First-principles data

* YIn3N4 (Pm-3m): LAK (remark: doubtful: the average over energy may be far from the value at the Fermi level itself, and can even change the other way) mean density of states in a window of roughly ±0.4 eV centred on EF 0.060 states/eV per atom
* Ba2CuGeSi2 (Fmmm), neutral Ge-on-Si antisite, 24-atom cell: r2SCAN+SOC mean density of states in a window of roughly ±0.4 eV centred on EF 0.303 states/eV per atom